Simulation summary

r2SCAN+rVV10 gives a top Ca atom (originally bonded to 5 O) carrying 2 Cl (the surface has 2 H on its O atoms) on bare CaO(100) surface (simulation cell with a 1.37 nm² cross-section parallel to the surface) (remark: a state may be metastable) an atoms-in-molecules (AIM) Bader charge of Ca of 1.57 e, a Q_Bader(ligands, total) of -1.62 e, a Ca atom outward displacement of 0.32 Å, a shortest calcium–surface bond length of 2.30 Å and a Nb(Ca–surface), remaining of 5.

HSE06-D3(BJ)//r2SCAN+rVV10 predicts that the etch reaction ScF3(s) + 2 NH3(g) → ScF(NH2)2(g) + 2 HF(g) of bulk ScF3 (space group Pm-3m) (remark: only r2SCAN+rVV10 has a lab check's verdict) has a ΔE_rxn per atom removed (overall reaction) of 6.25 eV.